Simulation summary

Ru substituting for Al at the Σ3 (112)[1-10] symmetric tilt grain boundary in L1_2 Al3Sc (one segregated atom for every 1.64 nm² of boundary) was studied in RPBE (remark: not checked against measurements; the cut leaves faces that lie above the crystal's plain ones), where its Rice-Wang change in the work of separation per solute atom (negative if embrittling) (solute at its most stable site on either fracture surface) equals -0.20 eV.

Within DFT-LDA, Pca2₁ ZrO2 with 3.12% Zn on cation sites, compensated by vacancies on 1.56% of O sites ((111) film, -2% biaxial strain, Zr31ZnO63 SQS cell, homogeneous polarization switching via the tetragonal phase) (remark: the same calculation in r2SCAN+rVV10 missed its lab check; real films switch at far lower fields) is found to have an intrinsic coercive field from the path's steepest slope (forward) of 8.3 MV/cm and an intrinsic coercive field from the path's steepest slope (backward) of 8.3 MV/cm.

Within r2SCAN with a full core hole, an O atom (of a hydroxyl; neighbours Ga at 1.87 Å (which has 4 O), In at 2.18 Å (5 O); H at 0.990 Å; 0.99 Å from the defect) at interstitial H (charge +1; as a hydroxyl; nearest metals In at 2.5 Å, Ga at 2.5 Å, Zn at 2.9 Å, In at 2.9 Å and In at 3.1 Å) in amorphous oxide with a metal composition of In:Ga:Zn = 5:1:3 (remark: such values missed their lab check; a learned potential made the glass; includes a lasting rearrangement of the glass) is found to have a shift of the onset of the O K-edge absorption (relative to the same atom without the defect) of 1.94 eV and a shift of the centroid of the O K-edge absorption (relative to the same atom without the defect) of 1.32 eV.

Within ωB97M-V/SMD//B3LYP-D4, the aqueous cleavage of the Si-Si bond of SiH-Si at a corner of a ten-atom cage cut from silicon and capped with H, as on a (111) face (a cluster model of silicon) by HF2⁻ with NH4⁺ (3 further explicit waters, etchant at 1 mol/L, its parts already together, associative path) (remark: this method missed its lab check) is found to have an electronic energy of the reactant complex relative to the separated reactants of -22.6 kJ/mol, an electronic energy of the first transition state relative to the separated reactants (Si-F forms and 2 H transfers) of 19.5 kJ/mol, an electronic energy of the first intermediate relative to the separated reactants (adduct) of 7.4 kJ/mol, an electronic energy of the second intermediate relative to the separated reactants (with the bond broken and a new group on the center) of 50.5 kJ/mol, an electronic energy of the third transition state relative to the separated reactants (2 H transfers) of 74.5 kJ/mol and an electronic energy of the product complex relative to the separated reactants of -96.2 kJ/mol.

Within HSE, a Ga vacancy near the interface of HfO2 on GaAs(110) (5.0 Å into the GaAs from interface 2, the lower (110) face of GaAs against HfO2, at a site bonded to 4 As) (remark: one site in one model; the defect moves or rebonds away from this site) is found to have a net spin moment (charge state 0) of 1 μB, a shortest distance across the vacancy, As-As (charge state 0) of 2.48 Å and a largest Hirshfeld spin of one atom, on Ga (charge state 0) of 0.19 μB.

the reaction HCOOH* → HCO* + OH* on Mo(321) precovered with 6.3 Br per nm² (1.11 nm² cell) was studied in rev-vdW-DF2 (remark: this method missed its lab check on clean surfaces' barriers; any barrier to entering the layer is left out), where its energy of the transition state relative to the gas-phase reactant equals -0.67 eV.

The reaction La(C2H5)* + Cl* + C2H6(g) → La(C2H5)2* + HCl(g) at a top La atom (originally bonded to 8 Cl) on LaCl3(10-10) (in-plane supercell area: 1.96 nm2) was studied in ωB97M-V//r2SCAN+rVV10 (remark: not checked against measurements), where its reaction energy of the ligand's uptake equals 2.96 eV.

Within HSE, a Sb dopant on a Hf site (Sb_Hf) in HfZrO4 in Pc (total spin moment of 0 μB in the -3 charge state and 1 μB in the -4 charge state, with a metastable structure in the -4 charge state) (remark: one charge is never the lowest (negative U); the same atoms are lower as another defect; the host also self-traps holes; such values missed their lab check) is found to have an emission width at 0 K (hole capture at charge -4) of 0.53 eV.